Simulation summary

1. ordered Ga0.25Al0.75N (Cm, monoclinic), (10-1)-oriented surface, top layer GaAlN2, then Al2N2, from the bulk band edges: DFT-HSE06 conduction band minimum below the vacuum level 1.71 eV